DFT results

With r2SCAN+rVV10, we obtain for lone indium adatom on suspended monolayer 1H-MoS<sub>2</sub> with one oxygen dopant replacing an S atom of the upper face (adatom site after deposition from below) (remark: the spin state depends on the k-mesh) an atomic moment of indium by Hirshfeld analysis of 0.01 Bohr magnetons and a total magnetization of 1 Bohr magnetons.